Crystal, Case, Theory, Remark, Result
the gas-phase oxidative addition Ru(acac)2(CO) + HCl → RuH(acac)2Cl(CO), acac: acetylacetonate, ωB97X-D3(BJ), "a species has a lower, rearranged form", "Cl-H distance (broken bond, in the product) 3.48 Å; Cl-H Mayer bond order (broken bond, in the product) 0.00; Ru-Cl distance (new bond in the product) 2.35 Å; Ru-Cl Mayer bond order (new bond in the product) 0.94; Ru-H distance (new bond in the product) 1.58 Å; Ru-H Mayer bond order (new bond in the product) 0.68"
transition state of the gas-phase oxidative addition Ru(acac)2(CO) + HCl → RuH(acac)2Cl(CO), singlet path; acac: acetylacetonate, ωB97X-D3(BJ), -, Cl-H distance (breaking bond) 2.86 Å; Cl-H Mayer bond order (breaking bond) 0.00; Ru-Cl distance (forming bond) 2.34 Å; Ru-Cl Mayer bond order (forming bond) 1.00; Ru-H distance (forming bond) 1.62 Å; Ru-H Mayer bond order (forming bond) 0.59
transition state for gas-phase oxidative addition of HCl to RhCl(PF3) to give RhHCl2(PF3), on the S = 1 surface, ωB97X-D3(BJ), -, Cl-H distance (breaking bond) 1.75 Å; Cl-H Mayer bond order (breaking bond) 0.30; Rh-Cl distance (forming bond) 2.33 Å; Rh-Cl Mayer bond order (forming bond) 0.76; Rh-H distance (forming bond) 1.56 Å; Rh-H Mayer bond order (forming bond) 0.65
the gas-phase oxidative addition Co(CO)2(NO) + HCl → CoHCl(CO)2(NO), -, ωB97X-D3(BJ), spin-contaminated; the path may end in a higher isomer of the product, "Cl-H distance (broken bond, in the product) 3.71 Å; Cl-H Mayer bond order (broken bond, in the product) 0.03; Co-Cl distance (new bond in the product) 2.25 Å; Co-Cl Mayer bond order (new bond in the product) 0.86; Co-H distance (new bond in the product) 1.47 Å; Co-H Mayer bond order (new bond in the product) 0.81"